Calculated properties

Crystal	Symmetry	System	Functional	E_vac − E_CBM [eV]
Mg2CdN2	I4/mmm, No. 139	(110) surface plane, 6.6 Å thin film	GGA-PBEsol	3.76